First-principles data

| Crystal | Symmetry | Method | Total magnetic moment per atom [μB/atom] |
|---|---|---|---|
| Ti3VN4 | Cmmm | r2SCAN meta-GGA | 0.00 |